DFT results

- InGaZnO4 quenched into the amorphous state at 270 K ps⁻¹, O atom (neighbours Ga at 1.86 Å (which has 5 O), Ga at 1.86 Å (3 O), Ga at 2.16 Å (5 O); 3.13 Å from the defect) at an O vacancy (charge 0; the missing O was bonded to 1 In and 2 Ga; nearest metals Ga at 1.4 Å, Ga at 1.5 Å, In at 2.3 Å, In at 3.3 Å and In at 3.7 Å): r²SCAN (remark: such values missed their lab check; a learned potential made the glass; includes a lasting rearrangement of the glass) ¹⁷O quadrupole coupling constant (C_Q) 5.96 MHz, η_Q 0.57